Computed values

Compound	Space group	Case	Theory	Remark	Result
adsorbate-free NiO(100)	-	ligand transfer O* + Hacac → O-H* + acac*, which hands acac to a top Ni atom (originally bonded to 5 O), 1.38 nm² cell	ωB97M-V//r2SCAN+rVV10	not checked against measurements	adsorption energy before reaction (negative if bound) -1.16 eV; ΔE from the separated reactants to the product -1.40 eV
indium gallium oxide (amorphous, 1 In per 1 Ga)	-	O atom (neighbours Ga at 1.92 Å (which has 5 O), In at 2.11 Å (5 O), In at 2.23 Å (6 O), In at 2.40 Å (4 O); 2.73 Å from the defect) at an O vacancy (charge 0; the missing O was bonded to 2 In and 1 Ga; nearest metals Ga at 1.6 Å, In at 2.0 Å, In at 2.3 Å, In at 3.6 Å and In at 3.7 Å)	r2SCAN ΔSCF	not checked against measurements; a learned potential made the glass	O 1s chemical shift in binding energy, referenced to the average of all O sites in the defect-free film 0.43 eV
hydroxylated m-ZrO₂(-111) slab with 4.5 bridge-bonded OH per nm² of surface	-	C atom (bonded to 3 H and C; C-C 1.53 Å; one of 2 alike) of intact adsorbed GaEt3, coverage 0.75 per nm²	r2SCAN+rVV10	a bond of the surface opens	bonded C–H distance 1.09 Å; height above the topmost non-hydrogen atom of the adsorbate-free surface 2.4 Å
clean InP(111)A-(2×2) surface	-	reaction H2S(g) → SH* + H* (dissociative adsorption; SH goes to the In atom and H to the P atom) at two bonded surface atoms (bare In and bare P), 1.80 nm² cell	rev-vdW-DF2//r2SCAN+rVV10	r2SCAN+rVV10 missed its lab check on barriers	activation energy with respect to the adsorbed reactant 0.44 eV; E_TS − E(separated reactants) 0.08 eV; reverse activation energy 0.90 eV
indium gallium oxide (amorphous, 1 In per 5 Ga)	-	O atom (bonded to 1 In and 2 Ga; 3.22 Å from the defect) at interstitial H (charge +1; as a hydroxyl; nearest metals Ga at 2.4 Å, Ga at 2.5 Å, Ga at 2.6 Å, In at 2.8 Å and Ga at 2.8 Å)	r2SCAN meta-GGA	such values missed their lab check; a learned potential made the glass	oxygen-17 quadrupolar coupling C_Q 5.19 MHz; EFG tensor asymmetry 0.65
α-Ga2O3 (R-3c) with Ge on 6.25% of the Ga sites (2.6×10²¹ cm⁻³)	-	periodic array of neutral dopants, at the undoped r2SCAN lattice, no spin-orbit coupling	LAK on r2SCAN geometries	not checked against measurements	Fermi level relative to the conduction band minimum in the rigid-band model of the undoped host with the same number of electrons 1.784 eV; density of states at E_F with the host bands unperturbed and E_F shifted to give the same electron concentration 3e+21 per eV per cm³
tantalum heminitride	P-31m, #162	Znᵢ	RPBE on r2SCAN geometries	not checked against measurements; it pushes an atom of N off its site	solution energy of Zn relative to bulk Zn 5.55 eV
chlorine loss from adsorbed SiCl₃CH₃ (SiCl₃CH₃* → SiCl₂CH₃* + Cl*) on the Ni/Si-terminated NiSi(010) slab with bulk axes b < a < c	-	-	harmonic transition-state theory on optB88-vdW//rev-vdW-DF2	the same calculation in rev-vdW-DF2 missed its lab check on barriers	log10 of the forward rate coefficient in s⁻¹ at 200 °C 2.9; log10 of the forward rate coefficient in s⁻¹ at 300 °C 4.5; log10 of the forward rate coefficient in s⁻¹ at 400 °C 5.6; common logarithm of the rate constant of the back reaction in s⁻¹ per site, at 300 °C and unit coverages -4.4; log10 of the reactive sticking coefficient at 300 °C -7.2
inward diffusion of O at hexagonal MoSi₂(10-11) terminated by Si	-	the most weakly bound atom of an adsorbed layer of 5.6 O atoms/nm² (4 per cell), with the others left on the surface, from its most stable site up to 2.15 Å deep to that 2.15 to 4.3 Å deep	BEEF-vdW on rescaled rev-vdW-DF2 geometries	not checked against measurements; not the effective barrier, as the route passes a lower minimum that would trap the atom	energy of the saddle point relative to the starting site, without zero-point energy 1.68 eV
Cl_Si at the coincidence interface of tetragonal MoSi₂(110) with elemental Ru(0001)	-	one solute atom per 1.24 nm², matched at 7:19 surface cells, rotated by 4.2°, Ru strained by 1.6% and 1.3%	RPBE	the same calculation in r2SCAN missed its lab check; an idealized interface, with no sites tried inside the Ru; the conductor would break within itself first	ΔW_sep per solute atom (Rice-Wang), solute on the MoSi₂ fracture surface, negative for embrittlement -3.34 eV
Ge3≡Ge• dangling bond near the GeO₂/Ge(001) interface	-	1.5 Å into the Ge from interface 2, total charge 0, reaction: Ge-H + H2O → Ge-OH + H2	HISS	one path at one site in one model; not checked against measurements	E_IS − [E(neutral passivated site) + E(H₂O, gas)] 0.01 eV; transition-state energy relative to the isolated neutral passivated site and gas-phase H₂O 2.18 eV
ZrO₂ (polar orthorhombic, Pca2_1) with Mg on 3.12% of cation sites and O-site vacancies of which 1.56% of O sites are compensating and 3.12% uncompensated	-	stress-free, one quasi-random Zr31MgO61 cell, single domain, axis 1 the long one and 3 along the polarization as counted from fluorite	HSE06 hybrid DFT	not checked against measurements	second-order elastic constant C11 309 GPa; second-order elastic constant C22 379 GPa; second-order elastic constant C33 376 GPa; second-order elastic constant C23 122 GPa; second-order elastic constant C13 91 GPa; second-order elastic constant C12 118 GPa